{"formula": "CaMg28ZnCr2O32", "sg": "Fmmm, no. 69", "xc": "hybrid DFT (HSE06)", "volume [Å³ per atom]": 9.6}
{"formula": "NaAlMo2O8", "sg": "C2/c", "xc": "hybrid DFT (HSE06)", "computed minimum direct band gap [eV]": 5.43, "expt.": "optical gap = 4.5 eV (monoclinic, ceramic, diffuse reflectance)"}
{"formula": "Ge2SiAs3", "sg": "C2/m, no. 12", "case": "(2 0 -1) facet", "xc": "DFT (r2SCAN)", "r2SCAN-calculated hydrogen adsorption energy ΔE_H [eV]": 1.51, "r2SCAN-calculated nitrogen adsorption energy ΔE_N [eV]": 1.81, "E_ads(H) − E_ads(N) (r2SCAN) [eV]": -0.294}
{"formula": "Tl3NbTe4", "sg": "I-43m, no. 217", "xc": "r²SCAN+rVV10", "total magnetic moment per atom [μB/atom]": 0.00}
{"formula": "Ta2Nb5", "sg": "I4/mmm", "xc": "r²SCAN+rVV10", "volume [Å³ per atom]": 17.9}
{"formula": "pyrite-type magnesium ditelluride", "xc": "DFT (r2SCAN)", "calculated density [g/cm^3]": 5.23, "E_compound − E_competing phases [meV per atom]": -6, "cohesive energy (E_coh) [eV atom⁻¹]": 2.79}
{"formula": "YMg2O3", "sg": "Immm, no. 71", "xc": "DFT (r2SCAN)", "calculated density [g/cm^3]": 4.56, "E_compound − E_competing phases [meV per atom]": 344, "cohesive energy (E_coh) [eV atom⁻¹]": 5.43, "electronic density of states at the Fermi level N(EF) [per eV per atom]": 0.12}
{"formula": "Zr2Ti2N3", "sg": "C2/m, no. 12", "xc": "DFT (r2SCAN)", "calculated density [g/cm^3]": 6.17, "E_compound − E_competing phases [meV per atom]": -19, "cohesive energy (E_coh) [eV atom⁻¹]": 6.78, "electronic density of states at the Fermi level N(EF) [per eV per atom]": 0.47}